Calculated properties

crystal & symmetry & system & theory & result \\
\hline
Ni3 Sb1 & Fm-3m, No. 225 & lattice fixed to that of Ni₃Al & PBE & magnetic moment 0.00 Bohr magnetons per atom \\
Hf1 O4 Ti1 & Pc, No. 7 & uniaxial strain ε = +0.5% along [100] & MACE-MPA-0+D3(BJ) (machine-learned potential) & total energy per atom referenced to zero strain 0.235 meV atom⁻¹; σ_uniaxial (tensile > 0) 1.379 GPa \\
Ge2 O6 Ti1 Zr1 & R3m, No. 160 & uniaxial strain ε = -1.2% along [0001] & optB88-vdW & total energy per atom referenced to zero strain 0.684 meV atom⁻¹; σ_uniaxial (tensile > 0) -1.360 GPa \\
Ge3 Si1 & P3m1, No. 156 & - & PET-OMat-S (machine-learned potential) & average volume per atom 22.9 Å³ per atom \\